According to r2SCAN+rVV10, an O dangling bond (backed by two Al) with Cl in place of the O near the interface of amorphous Al2O3 on monolayer WSe2 (1.3 Å into the amorphous Al2O3 from interface 1) (remark: one site in one model; the defect moves or rebonds away from this site; includes a wider rearrangement of the stack; not checked against measurements) has a passivation reaction energy (negative if exothermic) exchanging atoms with Cl2 molecules and O2 molecules (Fermi level at mid-gap of monolayer WSe2) of 1.72 eV.

At the HSE06+D3(BJ) level, an O dangling bond (backed by one Hf) with Cl in place of the O near the interface of amorphous HfO2 on monolayer WS2 (2.0 Å into the amorphous HfO2 from interface 1) (remark: one site in one model; not checked against measurements) shows a passivation reaction energy (negative if exothermic) exchanging atoms with Cl2 molecules and O2 molecules (Fermi level at mid-gap of monolayer WS2) of -1.07 eV.